When ordered Ge₀.₅Si₀.₅O₂ (Cmmm, no. 65) (+1% uniaxial strain along [100]) is calculated with DFT (PBE), the atomic volume is 9 Å³ per atom. We ran PET-OMAD-S (machine-learned potential) on ordered InP₀.₅Sb₀.₅ (P3m1, no. 156) and found that its ΔHf is -0.1 eV atom⁻¹. We ran revPBE on zirconium niobium oxide (Zr₃NbO₈) (Pmm2, no. 25) (remark: doubtful: it includes the strain energy of another functional's geometry) and found that its ΔHf is -3.0 eV atom⁻¹. When SiGe (R-3m) (+1% uniaxial strain along [0001]) is calculated with DFT-LDA, the average transverse strain is -0.169 %. When alpha-SnO (P4/nmm, no. 129) is calculated with revPBE+D3(BJ), the lowest q = 0 optical phonon frequency ν_opt (minus sign if imaginary) is 105.8 cm⁻¹. We ran MEAM (force field) on intermetallic FeCoNi₂ (Cm, no. 8) (+3% biaxial strain in the (001) plane) and found that its elastic strain energy is 16.57 meV atom⁻¹ and its average in-plane normal stress (+ tensile, − compressive) is 7.524 GPa. We ran DFT-LDA on Ca₂AsCl (P3m1, no. 156) (remark: without LO-TO splitting) and found that its top zone-centre optical mode is 264 cm⁻¹. When ordered MnZr₀.₅Ti₀.₅O₃ (R3, no. 146) (-0.75% biaxial strain in the (0001) plane) is calculated with rigid-ion Morse (force field), the atomic volume is 12 Å³ per atom. We ran rev-vdW-DF2 on ordered Sn₀.₂₅Ge₀.₇₅Br₂ (P6̄m2, no. 187) (-4.5% biaxial strain in the (0001) plane, other dimensions held) and found that its calculated minimum direct band gap is 1.904 eV. When BaCu₂PAs (P4mm, no. 99) is calculated with DFT (r2SCAN), the atomic volume is 24 Å³ per atom. We ran DFT (PBEsol) on intermetallic FePt₂Ni₃ (P4/mmm, no. 123) (+2% biaxial strain in the (001) plane) and found that its D(E) averaged from about 0.2 eV below to about 0.2 eV above EF is 1.362 states/eV per atom, its spin polarization near the Fermi level is -56.76 %, its maximum local spin moment is 2.780 Bohr magnetons, its elastic strain energy is 6.869 meV atom⁻¹ and its average in-plane normal stress (+ tensile, − compressive) is 3.803 GPa. We ran DFT (PBEsol) on Sc2YN3 (I4/mmm) and found that its cell length a is 3.274 angstrom, its cell parameter along the c axis is 13.79 angstrom, its D_calc is 4.961 g/cm3, its mean nearest-neighbour distance is 2.215 angstrom, its minimum first-shell coordination distance d_min of Y is 2.315 angstrom and its distance from Y to its farthest first-shell neighbor is 2.376 angstrom. When PbGe₂Se₃ (P3̄m1, no. 164) (-0.8% biaxial strain in the (0001) plane) is calculated with DFT-LDA, the elastic strain energy is 1.000 meV atom⁻¹ and the average in-plane normal stress (+ tensile, − compressive) is -0.878 GPa. We ran SevenNet-l3i5 (machine-learned potential) on lead aluminum titanium oxide (PbAl₂TiO₆) (R32, no. 155) and found that its atomic volume is 10 Å³ per atom. When titanium sulfide (TiS₂) (P3̄m1, no. 164) (on the lattice of SnS2) is calculated with WC, the calculated energy band gap is 0.2 eV. In the lab, unstrained TiS2 (C6, P-3m1) shows an optical gap of 0.7 eV (298 K, Ti1+xS2, x near 0). We ran DFT (PBE) on scandium indium gallium oxide (ScInGa₂O₆) (Cm, no. 8) (+1% biaxial strain in the (001) plane) and found that its calculated energy band gap is 2.2 eV. When MoP (P-6m2) (-3% uniaxial strain along [11-20]) is calculated with DFT (r2SCAN), the D(E) averaged from about 0.2 eV below to about 0.2 eV above EF is 0.353 states/eV per atom, the average Fermi velocity is 6.656 10⁵ m/s, the elastic strain energy is 13.10 meV atom⁻¹ and the uniaxial tensile stress (negative in compression) is -9.758 GPa. We ran HSE06@PBE on ordered In₀.₄Al₀.₆P (Imm2, no. 44) (+2% biaxial strain in the (100) plane, other dimensions held) and found that its calculated minimum direct band gap is 1.944 eV. We ran DFT (PBE) on Zn3Se2S (Imm2) and found that its atomic volume is 22 Å³ per atom. When cesium lead fluoride (CsPbF₃) (I4/mcm, no. 140) is calculated with HSE06@PBE, the calculated minimum direct band gap is 4.183 eV. When InBN2 (P-4m2) (+1.5% uniaxial strain along [110]) is calculated with DFT (PBE), the cell length a is 2.959 angstrom, the cell parameter along the c axis is 4.683 angstrom, the D_calc is 6.224 g/cm3, the mean nearest-neighbour distance is 1.796 angstrom, the minimum first-shell coordination distance d_min of B is 1.684 angstrom and the distance from B to its farthest first-shell neighbor is 1.684 angstrom. When PtVGeSi (Pm, no. 6) is calculated with DFT (r2SCAN) (remark: doubtful: it includes the strain energy of another functional's geometry), the ΔHf is -0.4 eV atom⁻¹. We ran GLLB-SC on delafossite CuTaN2 (R-3m) (-1.6% biaxial strain in the (10-10) plane) and found that its calculated minimum direct band gap is 2.116 eV. We ran DFT (PBE) on yttrium scandium aluminum nitride (YSc₃Al₂N₆) (C2, no. 5) (+1% biaxial strain in the (001) plane) and found that its distance from N to its farthest first-shell neighbor is 2.356 angstrom and its strain component in the direction normal to (001) is -0.405 %. We ran PBE+D3(BJ) on AuGaSTe (R3m, no. 160) and found that its D(E) averaged from about 0.2 eV below to about 0.2 eV above EF is 0.119 states/eV per atom. We ran PBE+SOC on Pd (Fm-3m) (at 1.5 GPa) and found that its D(E) averaged from about 0.2 eV below to about 0.2 eV above EF is 2.103 states/eV per atom and its average Fermi velocity is 2.839 10⁵ m/s. We ran PBE0@PBE on In₉Ga₃Se₆TeS₅ (P31m, no. 157) (-2% biaxial strain in the (0001) plane) and found that its calculated minimum direct band gap is 2.365 eV. When cobalt nickel antimonide (CoNiSb₂) (P4mm, no. 99) is calculated with DFT (PBE), the D_calc is 8.663 g/cm3, the mean nearest-neighbour distance is 2.550 angstrom, the cell length a is 3.651 angstrom, the cell parameter along the c axis is 5.193 angstrom and the mean distance between the antimony site and the 6 closest atoms is 2.633 angstrom. When L12-ordered NiPt₃ (-1.2% biaxial strain in the (110) plane) is calculated with DFT (PBE) (remark: doubtful), the elastic strain energy is 5.098 meV atom⁻¹ and the average in-plane normal stress (+ tensile, − compressive) is -4.223 GPa. We ran DFT (PBEsol) on ordered Sn₀.₇₅Ge₀.₂₅O₂ (C2/m, no. 12) (+3% biaxial strain in the (010) plane) and found that its calculated minimum direct band gap is 0.674 eV. We ran DFT (PBEsol) on Li2Fe3TeO8 (P63mc) (+4.5% biaxial strain in the (0001) plane) and found that its net magnetic moment μ is 1.0 Bohr magnetons per atom. When ordered Ba₀.₅Sr₀.₅ZrO₃ (Amm2, no. 38) is calculated with HSE06@PBE, the calculated energy band gap is 5.1 eV.